{"formula": "Bi5Te6", "sg": "Cm, #8", "xc": "r2SCAN+rVV10", "modulus of rigidity [GPa]": 6, "Young's modulus (Y) [GPa]": 15}
{"formula": "Hf10Nb6C15", "sg": "Im-3m, #229", "xc": "r2SCAN meta-GGA", "modulus of rigidity [GPa]": 187, "Young's modulus (Y) [GPa]": 451}
{"formula": "NiTi2O6", "sg": "P4_2/mnm, #136", "xc": "r2SCAN+U", "modulus of rigidity [GPa]": 109, "Young's modulus (Y) [GPa]": 283}
{"formula": "ZrTiNi2Ge2", "sg": "P-4m2, #115", "xc": "r2SCAN meta-GGA", "modulus of rigidity [GPa]": 90, "Young's modulus (Y) [GPa]": 226}